DFT results

compound & space group & case & theory & remark & E$_{f}$ [eV] \\
\hline
gray arsenic & R-3m, no. 166 & neutral arsenic self-interstitial, pure-element reservoirs, 32-atom supercell & PBE+D3(BJ) & doubtful: it includes the strain energy of another functional's geometry & 2.3 \\